Calculated properties

With r²SCAN, we obtain for a Cu-on-Si substitution (CuSi) in 3C-SiC (space group F-43m) (neutral defect with 3 unpaired electrons) an interatomic separation r(Cu-C) for the 4 C atoms closest to Cu of 2.01 Å and a k_stretch(Cu–C) for the 4 nearest C atoms of 4.2 eV/Å².